Calculated properties

Task: estimate the optB88-vdW result for ScGaO3 [R-3] (remark: doubtful: it includes the strain energy of another functional's geometry).
Answer: energy of mixing ΔE$_{mix}$ (reference states: Ga$_2$O$_3$ and Sc$_2$O$_3$, both in space group R$\bar{3}$) -0.202 meV atom⁻¹

Task: estimate the optB88-vdW result for rhombohedral Ga$_3$ScO$_6$ [R$\bar{3}$] (remark: doubtful: it includes the strain energy of another functional's geometry).
Answer: energy of mixing ΔE$_{mix}$ (reference states: Ga$_2$O$_3$ and Sc$_2$O$_3$, both in space group R$\bar{3}$) 21.37 meV atom⁻¹